DFT results

We ran DFT (PBEsol) on an amorphous ZrO2 layer between Pt(111) electrodes (interface-2) (remark: one small model of the interface; the same calculation in HSE06 failed its lab check on electron barriers) and found that its p-type SBH, EF − E_VBM(oxide) is 1.21 eV.
When a stack of monoclinic HfO2(010) between TiN(001) electrodes (interface 1) is calculated with DFT (PBEsol) (remark: one small model of the interface; the same calculation in HSE06 failed its lab check on electron barriers), the p-type SBH, EF − E_VBM(oxide) is 3.33 eV.